{"compound": "amorphous ternary oxide containing gallium and zinc in a mole ratio of 5 to 1", "system": "O atom (bonded to 3 Ga; 3.30 Å from the defect) at an O vacancy (charge +2; the missing O was bonded to 3 Ga; nearest metals Ga at 2.2 Å, Ga at 2.4 Å, Ga at 2.5 Å, Ga at 2.5 Å and Ga at 2.8 Å)", "method": "HSE06 on r2SCAN geometries", "remark": "such values missed their lab check; a learned potential made the glass; includes a lasting rearrangement of the glass", "¹⁷O quadrupole coupling constant (C_Q) [MHz]": 6.73}
{"compound": "amorphous InGaZnO_x (In/Ga/Zn molar ratio 4/2/3)", "system": "O atom (bonded to 2 In and 2 Zn; 3.21 Å from the defect) at an O vacancy holding one H (charge -1; as H on metal; the missing O was bonded to 1 In, 1 Ga and 1 Zn; nearest metals Ga at 1.8 Å, Zn at 2.5 Å, In at 2.6 Å, Zn at 3.0 Å and In at 3.5 Å)", "method": "r²SCAN", "remark": "such values missed their lab check; a learned potential made the glass; it may ionize in a larger cell; metals trap two of the electrons, and in HSE06 such forms are almost never as stable as charge +1", "¹⁷O quadrupole coupling constant (C_Q) [MHz]": -2.48, "EFG tensor asymmetry": 0.19}